DFT results

Task: estimate the DFT (PBE) result for Ga$_{2}$CaSb$_{2}$(11$\bar{2}$0) (R$\bar{3}$m) (6.5 Å film) (remark: doubtful).
Answer: density of electronic states g(E) within roughly 0.2 eV on either side of the Fermi level 0.145 states/eV per atom

Task: estimate the HSE03 result for thallium bismuth selenide(11$\bar{2}$0) (R$\bar{3}$m) (4.3 Å film).
Answer: calculated lowest direct bandgap 2.164 eV

Q: What does SevenNet-l3i5 (machine-learned potential) give for CoFeTe2 (No. 44) (remark: without LO-TO splitting)?
A: The ω$_{max}$(Γ) is 227 cm^-1.

Task: estimate the DFT (LDA) result for Ta substituting for Zr (site 2 of 2) in HfZr3O8 (P-4m2) (8.33% Ta) (remark: doubtful: the moment doesn't fit the electron count, so bands are partly filled on this k-mesh).
Answer: total magnetization of the cell 0.778 μB and largest atomic spin magnetic moment 0.459 μB

Task: estimate the DFT (PBEsol) result for the (010) surface of ScTaPt2 (Amm2) (5.8 Å film).
Answer: density of electronic states g(E) within roughly 0.2 eV on either side of the Fermi level 0.508 states/eV per atom

Q: What does PBE+D3 give for the (100) surface of Al3PAs2 (I-4m2) (5.9 Å film)?
A: The calculated E$_{g}$ is 0.29 eV.

Task: estimate the DFT (r2SCAN) result for Al substituting for Ge ($\mathrm{Al_{Ge}}$) in cubic pyrochlore yttrium pyrogermanate (1 in 8) (remark: doubtful: it includes the strain energy of another functional's geometry).
Answer: substitution energy -1.29 eV

Q: What does PBE+D3(BJ) give for Fe substituting for Mo in 2H-MoSe2 (P63/mmc) (1 in 8)?
A: The length of lattice vector a is 3.280 angstrom, the unit-cell parameter c is 12.66 angstrom, the mean dopant–neighbour distance over the 6 closest atoms is 2.454 angstrom and the volumetric strain based on volume per atom is -0.345 %.